At the DFT (PBEsol) level, CoMg4 (space group C2/c) shows an energy of formation of 0.08 eV/atom.
At the hybrid DFT (HSE06) level, the (100) surface of YSc2Sb3 (space group I4/mmm) (6.3 Å film) shows a work function of 4.11 eV.
At the DFT (r2SCAN) level, Cs6Pt3CP5 (space group P1) (close pair) shows a lattice constant a of 9.314 Å, a lattice constant b of 10.24 Å, a lattice constant c of 10.28 Å and a shortest distance between the two C atoms of 1.276 Å.
According to HSE12s, a (010) film of MgCoGa2 (about 7 Å thick (on the ordered crystal's own axes), with In for the outermost Ga) (remark: doubtful: this k-mesh is coarse for a metal) has a work function of 4.25 eV.
At the PBEsol+DMFT level, L21 FeCo2Si shows a largest lasting moment of a d shell in the paramagnet of 2.518 μB and a largest instantaneous moment of a d shell of 2.724 μB.
According to BEEF-vdW, a (100)-oriented slab of Mo2Y2Ge2C (about 9 Å thick (on the ordered crystal's own axes), with Nb for the outermost Mo) has a work function of 3.58 eV.
According to DFT (r2SCAN), Ga3Pd2RhSc3(10-10) (space group P-62m) (12.6 Å film) has a surface energy of 1.70 J/m2.
According to WC, a neutral Bi vacancy in a sheet of CaBi2S4 (28-atom cell) has a net spin moment of the cell of 1 μB and a largest spin moment on one atom of 0.236 μB.
According to r2SCAN+D3(BJ), a sheet of In6Ga2TeSe7 (space group Cm) (1 layer) has a cleavage energy of 0.26 J/m2.
According to ωB97X, a copper dopant on a cadmium site in Cd2Mg2Se3Te (space group C2) (1 in 8) (remark: doubtful) has a calculated widest gap near the Fermi level of 4.970 eV.
According to hybrid DFT (HSE06), the (100) surface of W5Mo4 (space group C2/m) (9.4 Å film) has a calculated band gap of 0.00 eV.
At the TM level, Co2Hf5Sb (space group Fmmm) shows a density of states within about 0.4 eV of the Fermi level of 1.008 states/eV per atom.
At the DFT (PBEsol) level, RhIr8(1 0 0) (space group I4/mmm) (12.2 Å film) shows a surface energy of 3.44 J/m2.
At the DFT (r2SCAN) level, ZrLaGe (space group P4/nmm) shows a density of states within about 0.4 eV of the Fermi level of 1.117 states/eV per atom.
At the AM05 level, a neutral silver vacancy in AgY2NaSe4 (space group P2/m) (32-atom cell, from the pure elements) (remark: doubtful: it includes the strain energy of another functional's geometry) shows a defect formation energy of 0.45 eV.
According to DFT (PBEsol), MoZr2Si6(0 0 1) (space group C222) (13.4 Å film) has a surface energy of 1.83 J/m2.
According to r2SCAN+D3(BJ), ordered Al1.5Ga0.5Te5 (space group P1) has an energy of mixing from Al2Te5 and Ga2Te5 in the C2/m structure of 0.732 meV/atom.
According to HISS, a phosphorus dopant on an oxygen site (next to 1 Ni and 2 W) in monoclinic nickel tungsten oxide (1 in 16) (remark: not the ground state) has a calculated gap between filled and empty levels of 1.916 eV, a net spin moment of the cell of 7 μB and a largest spin moment on one atom of 1.769 μB.
At the hybrid DFT (HSE06) level, CrNa2KO4(1 0 0) (space group I-42m) (14.4 Å film) (remark: doubtful: it includes the strain energy of another functional's geometry) shows a surface energy of 0.44 J/m2.
According to DFT (LDA), an isolated sheet of Pt3SnS8 (space group P2/m) (3 layers) has an electron affinity of 5.06 eV.
According to hybrid DFT (HSE06), TlNbOF4 (space group C2) (remark: doubtful) has a mean electron mass of 1.76 m_e.
At the PBEsol+DMFT level, D03 Fe3Ge(1 1 0) (4.0 Å film) shows a largest lasting moment of a d shell in the paramagnet of 2.549 μB and a largest instantaneous moment of a d shell of 2.756 μB.
At the DFT (PBEsol) level, SnTiS4(1 1 0) (space group Imma) (10.0 Å film) shows an ionization energy of 6.20 eV.
According to TASK, ordered W0.25Mo0.75 (space group P2/m) has a density of states within about 0.4 eV of the Fermi level of 0.544 states/eV per atom.